compound  symmetry  method  remark  formation energy per atom [eV/atom]
monoclinic Pd2PtCd2O8  C2/m  MACE-MPA-0 (machine-learned potential)  -  -0.8
orthorhombic PtPdSi2  Pmc21  GGA-PBEsol  -  -0.7
monoclinic Ge6H22N2O6P2  P21/c  r²SCAN+rVV10  doubtful: it includes the strain energy of another functional's geometry  -0.5
LiGa3  Pm-3m  r²SCAN  -  -0.2
orthorhombic Ta6WMo5  Immm  GGA-PBEsol  -  -0.2
In8GaSi  P1  HSE  -  0.1
rhombohedral PbB2HfO6  R-3  LAK  -  -2.9
hexagonal TaW3Se8  P-6m2  rev-vdW-DF2  -  -0.6
hexagonal Ni6AlGaSi4  P6/mmm  HSE  -  -0.5
monoclinic TiMoTaC3  C2/m  GGA-PBEsol  -  -0.6
orthorhombic Mn2Pt3Au3  Pmmm  HSE  -  -0.5
tetragonal V3Te  I-42m  r²SCAN+D3(BJ)-ATM  -  0.0